First-principles data

rock-salt tin monophosphide (Fm3̄m) by DFT-r2SCAN -> ΔE_f 0.00 eV per atom
Nb3ReOs2 (P-3m1) by DFT-r2SCAN -> ΔE_f -0.25 eV per atom
SrCuGe (P-6m2) by DFT-r2SCAN -> ΔE_f -0.47 eV per atom
cubic Sr₃BiO (Pm3̄m) by DFT-PBE -> ΔE_f -1.47 eV per atom